Calculated properties

Within r2SCAN+rVV10, monoclinic PaOBr3 (C2/m) is found to have a valence-band separation E_v1 − E_v2 of 0.00 eV.
tetragonal CuNiS2 (P-4m2) was studied in DFT-r2SCAN, where its d_NN(Ni–S) equals 2.19 angstrom and its d_NN(Cu–S) equals 2.25 angstrom.
Within DFT-r2SCAN, hexagonal LiCaGa4 (P-6m2) is found to have a volume per atom of 19 Å3/atom.
cubic ScMo2Al (F-43m) was studied in DFT-r2SCAN, where its interband contribution to ε_2 at 3 eV equals 22 and its interband contribution to ε_2 at 5 eV equals 8.9.
orthorhombic SrY2MnN4 (Cmcm) was studied in r2SCAN with spin–orbit coupling, where its MCA constant equals 0.14 MJ/m³ and its magnetocrystalline anisotropy (MCA) equals 0.10 meV per magnetic atom.
orthorhombic NbBeBi (Cmcm) was studied in r2SCAN+rVV10, where its mean interband ε″ (800–2500 nm) equals 24.
Within r2SCAN shifted to the HSE06 gap, monoclinic KInF3 (C2/m) is found to have a refractive index at 589 nm in a direction 23° from the a axis of 1.56, a RI at 589 nm (along b) of 1.58 and a refractive index at 29° from [001] at a wavelength of 589 nm of 1.66.
Within DFT-r2SCAN, orthorhombic Co2Pt (Cmcm) is found to have a net magnetic moment μ of 1.4 μB per atom.
tetragonal Pd12AlSn3 (P4/mmm) was studied in DFT-r2SCAN, where its density of states at the Fermi level with spin-orbit coupling equals 0.53 per eV per atom.
Within DFT-r2SCAN, monoclinic V5Zn2Ga2 (C2/m) is found to have an average Bader charge of V of 0.46 e, an average Bader charge of Zn of -0.40 e and an average Bader charge of Ga of -0.74 e.
tetragonal Zr2RuAg (P4/mmm) was studied in DFT-r2SCAN, where its unscreened plasma frequency equals 4.49 eV, its Fermi-surface rms average of v_F equals 4.16 ×10⁵ m/s, its ρ_0 × λ equals 10.7 ×10⁻¹⁶ Ω m², its minimum plasma frequency equals 3.64 eV, its ħω_p (max) equals 4.86 eV and its product of resistivity and electron mean free path along the most favourable axis equals 9.32 ×10⁻¹⁶ Ω m².
Within r2SCAN+rVV10, rhombohedral CsKIBr (R3m) is found to have a valence-band separation E_v1 − E_v2 of 0.00 eV.